Computed values

With r²SCAN, we obtain for the hexagonal La2PdAgGe2 (11-20) surface [P-6m2] (film thickness 4.4 Å) a workfunction of 3.81 eV. Calculations on the (110) surface of AgBi3O4Br2 [Amm2] (3.9 Å film) with vdW-DF3-opt1 yield an ionization energy of 6.28 eV. Calculations on a neutral Al antisite on the Au site (Al_Au) (5-fold site) in tetragonal SrAu2Al2 [P4/nmm] (periodic cell with 40 atoms) with r²SCAN+SOC yield an average DOS within approximately ±0.4 eV of the Fermi level of 0.420 states/eV per atom. Calculations on Mn incorporated on the W sublattice (Mn_W) in wolframite-type magnesium wolframate (substitution level 1/4) with GGA-PBEsol yield a substitution energy E_sub of 4.99 eV. With r²SCAN+rVV10, we obtain for a freestanding sheet of monoclinic HfZr2STe5 [Cm] (number of layers: 2) an average DOS within approximately ±0.2 eV of the Fermi level of 0.185 states/eV per atom. Calculations on the monoclinic BaPt2AsSb (100) surface [P2_1/m] (film thickness 9.4 Å) with r²SCAN yield an average DOS within approximately ±0.2 eV of the Fermi level of 0.410 states/eV per atom. Calculations on the monoclinic Ta3MoN4 (110) surface [P2/m] (film thickness 7.5 Å) with GGA-PBEsol yield an average nearest-neighbor distance ⟨dNN⟩ of 2.130 Å, a z_max − z_min of the slab's atomic positions of 6.258 Å and a separation of the closest pair of atoms of 2.077 Å. Calculations on monoclinic HgZn4S2Te3 [Cm] with r²SCAN (remark: doubtful) yield a harmonic average of the effective mass of holes over crystal directions of 0.492 m₀.